First-principles data

With DFT-r2SCAN, we obtain for Ag2CoSn3Se8 (space group R-3m) a nearest neighbours (Co–Se) of 2.51 Å, a nearest neighbours (Ag–Se) of 2.59 Å and a nearest neighbours (Sn–Se) of 2.72 Å.
With r2SCAN+rVV10, we obtain for BiSn₂As (space group R-3m, #166) a nearest neighbours (Sn–As) of 2.90 Å and a nearest neighbours (Sn–Bi) of 3.12 Å.
With DFT-r2SCAN, we obtain for ScNiRh4Ga2 (space group P4/mmm) a nearest neighbours (Ni–Rh) of 2.57 Å, a nearest neighbours (Rh–Ga) of 2.57 Å and a nearest neighbours (Sc–Rh) of 2.67 Å.
With DFT-r2SCAN, we obtain for Pt₃Mg₂Ca₃ (space group P6₃/mcm, #193) a nearest neighbours (Ca–Pt) of 2.77 Å and a nearest neighbours (Mg–Mg) of 2.91 Å.
Calculations on Sr2Au4SnSb3 (space group P-4m2) with r2SCAN+rVV10 yield a nearest neighbours (Au–Sb) of 2.65 Å, a nearest neighbours (Au–Sn) of 2.82 Å and a nearest neighbours (Sr–Sb) of 3.54 Å.
Calculations on Pb2Zr3Se8 (space group C2/m) with r2SCAN+rVV10 yield a nearest neighbours (Zr–Se) of 2.61 Å and a nearest neighbours (Pb–Se) of 3.01 Å.
Calculations on Hg3O2F2 (space group P21/c) with DFT-r2SCAN yield a nearest neighbours (Hg–O) of 2.04 Å and a nearest neighbours (Hg–F) of 2.31 Å.
Calculations on La3Y2ScTe6 (space group C2/m) with r2SCAN+rVV10 yield a nearest neighbours (Sc–Te) of 2.96 Å, a nearest neighbours (Y–Te) of 3.06 Å and a nearest neighbours (La–Te) of 3.20 Å.
With DFT-r2SCAN, we obtain for Co₂Fe₁₅Y₂ (space group R-3m, #166) a nearest neighbours (Co–Co) of 2.31 Å, a nearest neighbours (Fe–Fe) of 2.44 Å and a nearest neighbours (Y–Fe) of 3.01 Å.
Calculations on SnRb₂As₂S₆ (space group P-3, #147) with r2SCAN+rVV10 yield a nearest neighbours (As–S) of 2.25 Å, a nearest neighbours (Sn–S) of 2.58 Å and a nearest neighbours (Rb–S) of 3.38 Å.
Calculations on EuMgZnN2 (space group P3m1) with DFT-r2SCAN yield a nearest neighbours (Mg–N) of 2.12 Å, a nearest neighbours (Zn–N) of 2.12 Å and a nearest neighbours (Eu–N) of 2.63 Å.
With DFT-r2SCAN, we obtain for SnAlGa₁₄ (space group P4/mmm, #123) a nearest neighbours (Ga–Ga) of 2.81 Å, a nearest neighbours (Ga–Al) of 2.88 Å and a nearest neighbours (Ga–Sn) of 2.88 Å.
Calculations on HfFeKS₃ (space group P2₁/m, #11) with DFT-r2SCAN yield a nearest neighbours (Fe–S) of 2.31 Å, a nearest neighbours (Hf–S) of 2.54 Å and a nearest neighbours (K–S) of 3.17 Å.
Calculations on DyLi₃Sb₂ (space group P-3m1, #164) with DFT-r2SCAN yield a nearest neighbours (Li–Sb) of 2.72 Å, a nearest neighbours (Li–Li) of 2.82 Å and a nearest neighbours (Dy–Sb) of 3.16 Å.
Calculations on AgZr₄N₂ (space group Cmcm, #63) with DFT-r2SCAN yield a nearest neighbours (Zr–N) of 2.25 Å and a nearest neighbours (Zr–Ag) of 2.78 Å.
With DFT-r2SCAN, we obtain for Al₁₀Fe₂Hf (space group Cmcm, #63) a nearest neighbours (Fe–Al) of 2.47 Å, a nearest neighbours (Al–Al) of 2.54 Å and a nearest neighbours (Hf–Al) of 2.98 Å.